First-principles data

When carbon disulfide (CS₂) (No. 60) (under 2 GPa) is calculated with EV93 (remark: doubtful), the average electron effective mass is 1.24 m_0.